{"formula": "tetragonal titanium trialuminide", "sg": "I4/mmm", "case": "hydrogen trapped by the aluminum vacancy, the lowest of the inequivalent Al sites", "xc": "r2SCAN", "remark": "not checked against measurements", "log10 of the vacancy concentration per host atom required to trap 50% of the H at 100 °C": -8.6, "log10 of the vacancy concentration per host atom required to trap 50% of the H at 400 °C": -5.3, "log10 of the vacancy concentration per host atom required to trap 50% of the H at 800 °C": -3.8}
{"formula": "amorphous InGaZnO4 generated with a cooling rate of 3 K/ps", "case": "O atom (neighbours Zn at 1.99 Å (which has 5 O), Zn at 2.03 Å (5 O), Zn at 2.06 Å (4 O), In at 2.19 Å (4 O); 3.07 Å from the defect) at an O vacancy holding one H (charge 0; as H on metal; the missing O was bonded to 1 In, 1 Ga and 1 Zn; nearest metals Ga at 2.0 Å, In at 2.0 Å, Zn at 2.1 Å, Zn at 2.8 Å and Ga at 3.0 Å)", "xc": "LAK on r2SCAN geometries", "remark": "a learned potential made the glass; it may ionize in a larger cell; this form is never the stable one in HSE06", "integrated s spin density within the atom's PAW sphere [electrons]": 0.007, "p contribution to the atom's net spin in its projector augmented-wave (PAW) sphere [electrons]": 0.049}
{"formula": "Mg and Ti co-doped wurtzite GaN (25% and 25% of cation sites, respectively)", "case": "stress-free, one quasi-random Ga24Mg12Ti12N48 cell", "xc": "LDA", "remark": "not checked against measurements", "static k value perpendicular to the c-axis at fixed strain": 11.44, "static dielectric constant along c at fixed strain": 13.32}
{"formula": "a-GaZnO (Ga:Zn = 5:1)", "case": "O atom (bonded to 2 Ga and 1 Zn; to 3 Ga without the defect; 3.89 Å from the defect) at interstitial H (charge +1; as a hydroxyl; nearest metals Ga at 2.5 Å, Ga at 2.5 Å, Zn at 2.5 Å, Zn at 2.5 Å and Ga at 2.6 Å)", "xc": "r2SCAN", "remark": "not checked against measurements; a learned potential made the glass; includes a lasting rearrangement of the glass; without the cell's charged background, about 0.2 eV higher per unit of positive charge; with the core hole its sign may differ", "O 1s binding energy shift in the initial-state approximation, relative to the O mean in the pristine film [eV]": -0.32, "initial-state ΔBE(O 1s) vs. the same atom without the defect [eV]": 0.06}
{"formula": "ReOF4 + F⁻ channel of DEA to gaseous ReOF5", "xc": "B2GP-PLYP-D3(BJ)//ωB97X-D3(BJ)", "remark": "not checked against measurements", "reaction threshold energy from thermochemistry at 0 K [eV]": -0.46}
{"formula": "SiCl3N(CH3)2 adsorbed on Ni-terminated δ-Ni2Si(100) (axes b < a < c)", "xc": "optB88-vdW//rev-vdW-DF2", "remark": "the same calculation in rev-vdW-DF2 missed its lab check", "E_ads (negative if bound) [eV]": -1.50, "formation energy w.r.t. CH4(g), NH3(g), SiH4(g), HCl(g) and H2(g) [eV]": -2.72}
{"formula": "Au + Au system (two neutral atoms in free space)", "case": "lowest electronic state found, relative to the separate atoms", "xc": "scalar-relativistic PBE0", "remark": "not checked against measurements", "E_int at R = 0.45 Å [eV]": 8147.8, "E_int at R = 0.5 Å [eV]": 5648.0, "E_int at R = 0.6 Å [eV]": 2933.1, "E_int at R = 0.7 Å [eV]": 1641.3, "E_int at R = 0.8 Å [eV]": 958.1, "E_int at R = 0.9 Å [eV]": 578.2}
{"formula": "C2/m β-Ga2O3 as a free-standing (100) film of 6 cation layers", "case": "indexed on a 12.2 × 3.0 × 5.8 Å cell, 2×1 cell, with 2 NH3 taken up on each face per 35 Å² cell", "xc": "r2SCAN+rVV10", "remark": "not checked against measurements", "distance between cation planes 1 and 2, counting inward from the surface (average of top and bottom faces) [Å]": 2.973, "distance between cation planes 2 and 3, counting inward from the surface (average of top and bottom faces) [Å]": 2.952, "distance between cation planes 3 and 4, counting inward from the surface (average of top and bottom faces) [Å]": 2.969}